* orthorhombic PdSrO$_3$(010) surface (space group Pnma): r2SCAN+rVV10 (remark: may be polar) surface formation energy 1.48 J m⁻²
* monoclinic Rh$_3$SmO$_6$ (space group C2/m): DFT-r2SCAN G-modulus 69 GPa, modulus of elasticity 180 GPa
* hexagonal Cu$_2$Nb (space group P6/mmm), without spin polarization: DFT-r2SCAN B$_0$ 182 GPa
* rhombohedral MoAlF$_6$ (space group R-3), temperature: 300, mass of: Al, mass: 184.0: Boltzmann equation in r2SCAN+U+rVV10, with Al's mass set to 184 (remark: without scattering by spins) κ$_l$,avg (300 K, BTE, r2SCAN+U, mass of one element modified) 15.25 W/(m K), largest eigenvalue of the κ$_l$ tensor at 300 K (Peierls–Boltzmann equation, r2SCAN+U, mass of one species rescaled) 18.60 W/(m K), smallest principal value of the lattice thermal conductivity tensor at 300 K from the Boltzmann transport equation with r²SCAN+U and a modified mass for one element 13.57 W/(m K), ratio of κ$_{ph}$ in the most conductive direction to that in the least conductive at 300 K with one element assigned a different mass (BTE, r2SCAN with Hubbard U) 1.37, r2SCAN+U BTE mean phonon thermal conductivity κ$_{ph}$ at 300 K with no isotope disorder and the mass of one element substituted 15.30 W/(m K), r²SCAN+U phonon BTE thermal conductivity in the a direction at 300 K with a modified mass for one atomic species 13.57 W/(m K)
* MgPtH (space group P4/mmm), (111) surface: DFT-r2SCAN surface formation energy 1.07 J m⁻²
* monoclinic PdTl$_2$As$_4$Se$_8$ (space group C2/c): r2SCAN+rVV10 B$_0$ 21 GPa
* ω-Zr (space group P6/mmm): r2SCAN+D4 theoretical density 6.57 g/cm³, energy relative to the most stable decomposition products 0 meV per atom, total DOS at the Fermi energy 0.87 per eV per atom; vs measured: density = 6.59 g/cm³ (ω)
* trigonal GaSiCN(10-10) surface (space group P3m1): DFT-r2SCAN (remark: may be polar) surface formation energy 2.46 J m⁻²
* Zn7InCrSn3ON11 (space group Pm): DFT-r2SCAN E$_f$ -0.25 eV/atom
* monoclinic SnMgLi$_2$Te$_4$ (space group Pm): r2SCAN+rVV10 net magnetic moment μ 0.00 μ_B/atom
* Th3V4O16 (space group P21): DFT-r2SCAN average volume per atom 13.5 Å^3/atom
* Be2BCON3 (space group P1): rev-vdW-DF2 average volume per atom 9.2 Å^3/atom
* beta′-AgMg(210) surface: DFT-r2SCAN surface formation energy 1.08 J m⁻²
* hexagonal Cr$_7$Au$_3$O$_{12}$ (space group P-62m): r2SCAN+U (remark: the magnetic order is undecided) maximum local magnetic moment 2.45 μB, net magnetization 0.00 T, FM stabilisation energy against the most favourable competing order -37.2 meV per magnetic atom
* YWB4 (space group Cmmm): r2SCAN+rVV10 average volume per atom 10.6 Å^3/atom
* KNa8V3O3S9 (space group Cc): DFT-PBEsol average volume per atom 21.5 Å^3/atom
* rhombohedral Zr$_2$MgB$_4$C (space group R-3m): DFT-r2SCAN ρ(300 K) for 8 nm × 8 nm wire from r2SCAN 43.8 μΩ-cm
* NiAs-type MgS (space group P6$_3$/mmc), wavelength: 193: HSE06 with independent particles linear absorption coefficient at a wavelength of 193 nm from HSE06 hybrid-functional bands 64.87 per μm, electronic contribution to the relative permittivity from HSE06 bands at the independent-particle level 4.92, Abbe number from the HSE06 band structure 25.8; vs measured: MgS (rock salt, Fm-3m): electronic permittivity = 5.1
* orthorhombic In$_4$AuSr(010) surface (space group Cmcm): DFT-r2SCAN surface formation energy 0.64 J m⁻²
* NbCoSn (space group F-43m), temperature: 300, bands: hse06, carriers: holes, doping: 19: strained cells' levels (r2SCAN, without spin-orbit coupling) hole deformation potential 1.3 eV
* orthorhombic GaLaN$_2$ (space group Pna2$_1$): r2SCAN, of the electrons alone, at long wavelengths double refraction 0.144, refractive index (RI) 2.600
* tetragonal SnIr$_2$Pa$_2$ (space group P4/mbm): DFT-r2SCAN average volume per atom 21.4 Å^3/atom
* monoclinic Al$_4$MgSrC$_4$ (space group P2/m): DFT-r2SCAN net magnetic moment μ 0.00 μ_B/atom
* trigonal CaLi$_2$O(0001) surface (space group P3m1): DFT-r2SCAN surface formation energy 0.23 J m⁻²